DFT results

DFT-PBEsol run on intermetallic CoNiSn8 (C222) finished: D(E) averaged from about 0.2 eV below to about 0.2 eV above EF = 0.443 states/eV per atom
rev-vdW-DF2 run on CrPC (R-3m), at 1 gigapascals finished: D(E) averaged from about 0.2 eV below to about 0.2 eV above EF = 0.667 states/eV per atom
DFT-PBE run on cobalt nickel silicide Co2NiSi6 (Immm) finished: D(E) averaged from about 0.2 eV below to about 0.2 eV above EF = 0.222 states/eV per atom
DFT-PBE run on intermetallic ScCu (Pm-3m), in the ScAg lattice finished: D(E) averaged from about 0.2 eV below to about 0.2 eV above EF = 0.825 states/eV per atom, Fermi-surface average of vF = 4.244 10⁵ m/s, modulus of rigidity (Hill average) = 28.48 GPa, E_Hill = 69.60 GPa, C11 = 77.81 GPa, C12 = 23.65 GPa
DFT (LDA) run on VWSSe3 (P3m1) finished: D(E) averaged from about 0.2 eV below to about 0.2 eV above EF = 0.431 states/eV per atom, spin polarisation in the vicinity of the Fermi level = -11.60 %, largest on-site spin moment = 0.494 μB
DFT-PBE run on intermetallic FeRuCo2Ni2 (Pm), under uniaxial strain of +2% in the [010] direction, other dimensions fixed finished: D(E) averaged from about 0.2 eV below to about 0.2 eV above EF = 1.371 states/eV per atom, spin polarisation in the vicinity of the Fermi level = -31.13 %, largest on-site spin moment = 2.441 μB, E_strained − E_unstrained = 4.884 meV atom⁻¹, uniaxial normal stress (compression negative) = 6.770 GPa
GFN1-xTB (tight binding) run on SnSi3Ge4 (Cm), +1.5% biaxial strain in the (100) plane finished: D(E) averaged from about 0.2 eV below to about 0.2 eV above EF = 0.065 states/eV per atom
RPBE run on hcp Ag (P63/mmc) finished: D(E) averaged from about 0.2 eV below to about 0.2 eV above EF = 0.286 states/eV per atom, Fermi-surface average of vF = 13.18 10⁵ m/s, ħω_p (directional average) = 8.780 eV, intraband plasma frequency ωp (E ∥ ab) = 8.803 eV, unscreened plasma frequency along c = 8.734 eV, mean ρ0 × λ over crystal directions = 8.948 10⁻¹⁶ Ω m²; vs observed: Ag (Fm-3m): plasma energy 9 eV, plasma energy 9.1 eV (Drude, interband term separate), plasma energy 9 eV (approximate, Drude plasma energy)